hafnium zirconium titanium nitride (Hf₂ZrTi₂N₅) (R-3m) by MACE-MPA-0 (machine-learned potential) → minimum optical phonon frequency ω_min at the Γ point (imaginary modes negative) 81.45 cm^-1
K₆NbPSe₈ (R3) by PET-MAD-S 1.6 (machine-learned potential) → minimum optical phonon frequency ω_min at the Γ point (imaginary modes negative) 18.87 cm^-1
AgCuCoSn (F-43m) by PET-OMat-S (machine-learned potential) → minimum optical phonon frequency ω_min at the Γ point (imaginary modes negative) 119.0 cm^-1
1T-hafnium(IV) selenide, +1% biaxial strain parallel to (0001) by PBE+rVV10L → minimum optical phonon frequency ω_min at the Γ point (imaginary modes negative) 92.16 cm^-1